{"compound": "CoZn3", "space_group": "#194", "method": "r²SCAN", "interband contribution to ε2 at 3 eV": 18, "interband contribution to ε2 at 5 eV": 9.0}
{"compound": "T2-phase Ta5GeB2", "method": "r²SCAN", "DOS at the Fermi level [per eV per atom]": 0.30}
{"compound": "Ca2Ni4PtAs3", "space_group": "P-4m2", "method": "r²SCAN", "DOS at the Fermi level (SOC included) [per eV per atom]": 0.71}
{"compound": "Sc2MgAl", "space_group": "P4/mmm", "method": "r²SCAN", "per-atom electron population of the occupied Sc(3d) states": 2.0, "normalized first moment of the occupied Sc 3d projected density of states about EF [eV]": -1.31, "per-atom electron population of the occupied Al(3p) states": 2.7, "normalized first moment of the occupied Al 3p projected density of states about EF [eV]": -2.31}
{"compound": "NaCa3(CO3)4", "space_group": "#155", "method": "r²SCAN", "magnetization [T]": 0.045, "electron spin polarisation at εF [%]": -100}
{"compound": "Gd(SH)2Cl", "space_group": "#11", "method": "r2SCAN+rVV10", "magnetic moment at the Gd site [μB]": 6.99}
{"compound": "La3Fe3Ga", "space_group": "#63", "method": "r²SCAN", "La 5d partial density of states at the Fermi level per eV per La atom": 0.53, "La 4f partial density of states at the Fermi level per eV per La atom": 0.071, "Fe 3d partial density of states at the Fermi level per eV per Fe atom": 0.69, "Ga 4s partial density of states at the Fermi level per eV per Ga atom": 0.017, "Ga 4p partial density of states at the Fermi level per eV per Ga atom": 0.31}
{"compound": "Ca3Ta3MoN8", "space_group": "#166", "method": "r²SCAN", "DOS at the Fermi level [per eV per atom]": 0.24}